amorphous InGaZnO4 of low density (5.53 g/cm³), Ga atom (bonded to 4 O at 1.83 to 1.91 Å), defect-free, quenched sample 5 by LAK on r²SCAN geometries (remark: such values missed their lab check; a learned potential made the glass) => ⁷¹Ga quadrupolar coupling constant C_Q 21.6 MHz